compound & space group & case & functional & remark & result \\
\hline
Ba2SnTiO6 & P4/mmm & +1.6% biaxial strain in the (001) plane & r2SCAN & - & energy relative to the unstrained cell 6.848 meV/atom; mean in-plane stress, positive in tension 4.953 GPa \\
Co8GeSi7 & R3 & +3.6% shear strain between [0001] and [1-100] & PBEsol & - & energy relative to the unstrained cell 5.175 meV/atom; shear stress 4.291 GPa \\
Cd2CaAs2 & P-3m1 & -1.5% biaxial strain in the (0001) plane, other dimensions held & SevenNet-0 (machine-learned potential) & without LO-TO splitting & top optical phonon 166 cm-1 \\
MoWN2 & P-6m2 & P-6m2 order with 62% unlike pairs & LAK & - & density of states within about 0.4 eV of the Fermi level 0.535 states/eV per atom \\
MoNbO5 & Amm2 & - & LAK & doubtful & density of states within about 0.2 eV of the Fermi level 0.122 states/eV per atom \\
AlIn2N3 & P3m1 & +2% biaxial strain in the (0001) plane, other dimensions held & HSE06@PBE & - & calculated band gap 1.1 eV \\
InGa2AlSb4 & Cm & +1% uniaxial strain along [100] & PBE & - & lattice constant a 14.97 Å; lattice constant b 4.465 Å; lattice constant c 7.737 Å; density 5.013 g/cm³; mean distance to the nearest neighbour 2.717 Å; shortest distance from Al to its first shell of neighbours 2.705 Å \\
Al3CdPd2 & Fmm2 & on the lattice of Pd2InAl3 & PBEsol & - & mean distance to the nearest neighbour 2.620 Å; mean distance from the Cd site to its 15 nearest neighbours 3.090 Å \\